{"formula": "c-boron arsenide", "case": "Fe replacing B (Fe_B), net spin 5 μB at charge 0 and 4 μB at charge -1", "xc": "hybrid DFT (HSE06)", "remark": "the spin is unsure", "configuration coordinate displacement ΔQ for the 0/-1 transition [amu^½ Å]": 0.51, "maximum ionic displacement between the 0 and -1 charge states [Å]": 0.02}